Computed values

LDA gives a lead substitutional on niobium (PbNb) (5-fold site) in BaNb<sub>4</sub>O<sub>6</sub> in P4/mmm, #123 (25% Pb doping) a density of states within about 0.4 eV of the Fermi level of 0.164 states/eV per atom.
HSE06 predicts that a titanium substitutional on zinc (TiZn) (site 1 of 3) in 6H-ZnS (substituted fraction x = 1/18) has a calculated gap between filled and empty levels of 1.617 eV, a net spin moment of the cell of 2 μB and a largest spin moment on one atom of 1.575 μB.
HSE06 predicts that a (010)-oriented CoPdNi<sub>3</sub> surface in Cm, #8 (7.6 Å slab) (remark: doubtful: the cells may be in different spin or electronic states, so their differences needn't come from the stated change) has a magnetic moment of 1.03 μB/atom.
SevenNet-l3i5 (machine-learned potential) predicts that Sc<sub>2</sub>Zr<sub>2</sub>Ag in I4/mmm, #139 (remark: without LO-TO splitting) has a highest zone-center phonon of 196 cm-1.
r²SCAN gives Sr<sub>3</sub>InO in P6<sub>3</sub>/mmc, #194 a lattice constant a of 7.369 Å, a lattice constant c of 6.202 Å, a density of 4.483 g/cm³, a mean distance to the nearest neighbour of 2.781 Å and a shortest distance between two atoms of 2.555 Å.
PBEsol predicts that a phosphorus substitutional on nitrogen (PN) (next to 3 Hf and 3 Sc) in Sc<sub>4</sub>Hf<sub>3</sub>TaN<sub>8</sub> in R-3m, #166 (substituted fraction x = 1/16) has a substitution energy of 3.82 eV.
HSE06 gives a tantalum substitutional on hafnium (TaHf) in BaHfN<sub>2</sub> in P4/nmm, #129 (substituted fraction x = 1/8) (remark: doubtful: it includes the strain energy of another functional's geometry) a substitution energy of 1.69 eV.
PET-OMat-S (machine-learned potential) gives a neutral germanium vacancy defect (VGe) (site 3 of 6) in ordered Ge<sub>0.6</sub>Si<sub>0.4</sub> in Imm2, #44 (30-atom supercell, Ge-rich conditions) a formation energy of 2.90 eV.